DFT results

- Si(100)-(2×1) with every dimer capped by one OH and one H, the OH groups aligned on one side of the row, intact adsorbed BCl3, coverage = 0.85/nm2: r2SCAN on r2SCAN+rVV10 geometries (remark: at best metastable, as a reacted form is lower) ΔE_vac (adsorbate-covered minus adsorbate-free surface) 0.86 eV
- α-cristobalite SiO2(101) with 4.9 single silanols per nm², adsorbed product of the step O-SiMe2(NMe2)* + N2H4 → O-SiMe2(NHNH2)* + HNMe2 (earlier: SiMe2(NMe2)2 binds at O-H and loses NMe2 as HNMe2), coverage 0.61 per nm²: r2SCAN on r2SCAN+rVV10 geometries (remark: the product may have lower forms) ΔE_vac (adsorbate-covered minus adsorbate-free surface) -0.54 eV
- OH-terminated amorphous Al2O3 (7.2 OH nm⁻²), intact adsorbed WF6, coverage = 0.90/nm2: r2SCAN on r2SCAN+rVV10 geometries (remark: one small patch, and a learned potential made the glass; the surface is metastable, as it has a lower form; a bond of the surface opens) ΔE_vac (adsorbate-covered minus adsorbate-free surface) 0.44 eV
- HfO2(001) (monoclinic, aminated, 3.8 bridging NH2 + 3.8 bridging OH per nm²), adsorbed product of the step N-H* + Hf(NMe2)4 → N-Hf(NMe2)3* + HNMe2, coverage = 0.95/nm2: r2SCAN on r2SCAN+rVV10 geometries (remark: the surface is metastable, as it has a lower form; the product may have lower forms) ΔE_vac (adsorbate-covered minus adsorbate-free surface) -0.01 eV